Computed values

Tl3FeI5 (space group Pma2) by r2SCAN+U+rVV10 -> average volume per atom 37 Å3/atom
perovskite YVO3 (space group Pnma) by DFT (r2SCAN) -> mass per unit volume 5.56 g/cc, energy above the lowest-energy combination of other phases -41 meV atom⁻¹, cohesive energy 6.77 eV per atom
Ir1 Lu1 O4 (space group Pnma) by DFT (r2SCAN) -> average volume per atom 13 Å3/atom
Mo1 S4 Zn1 (space group I-4) by DFT (r2SCAN) -> calculated band-gap energy 0.6 eV